Simulation summary

CrFeNi14 [P4/mmm], substitutional palladium on the nickel site (Pd_Ni) (site 1 of 5), 1/28 substitution / PET-OMat-S (machine-learned potential) / energy of substitution: 0.17 eV